Computed values

BiScTe3 (R3m) by HSE06 hybrid DFT → magnetization M 0.00 Bohr magnetons per atom
Y₄N₂Se₂S (No. 12) by r2SCAN meta-GGA → magnetization M 0.00 Bohr magnetons per atom
Cr₂V₃O₁₂ (No. 60) by r2SCAN meta-GGA → magnetization M 0.18 Bohr magnetons per atom
monoclinic strontium zinc tungstate by r²SCAN+rVV10 → magnetization M 0.00 Bohr magnetons per atom